sodium zirconium fluoride (Na₅Zr₂F₁₃) (space group C2/m) by HSE => calculated lowest direct bandgap 8.61 eV
PtAlSi (space group F-43m) by GGA-PBE => magnetic moment per atom 0.00 μ_B/atom
BBe₃F₁₆K₄Li₃ (space group P1) by GGA-PBEsol => V/N 15.3 Å³ per atom
intermetallic YbThNi₂Sn (space group Imm2) by r²SCAN => magnetic moment per atom 0.00 μ_B/atom
barium magnesium selenide (BaMg₂Se₃) (space group Cmc2₁) by r²SCAN => theoretical density 3.72 g/cm3, energy relative to competing phases 72 meV/atom, cohesion energy 3.88 eV/atom
rhombohedral IKO₃ by r²SCAN => maximum thickness-extensional electromechanical coupling k_t² 52.8 %, d33,max 63.3 pC/N, largest e33 over all crystal orientations 1.51 C/m2, highest e31,f of a substrate-clamped film 0.40 C/m2, maximum longitudinal piezoelectric voltage coefficient 418.6 mV m/N, highest thin-film figure of merit for energy harvesting (e31,f²/ε) 1.1 GPa
silver cadmium scandium iodide (AgCdScI₆) (space group P312) by r2SCAN+rVV10, averaged at 300 K => average hole effective mass 1.23 m_0
intermetallic Mg₂Al (space group P6̄2m) by GGA-PBE => theoretical density 2.03 g/cm3, energy relative to competing phases 17 meV/atom, cohesion energy 2.14 eV/atom, DOS at the Fermi level 0.41 per eV per atom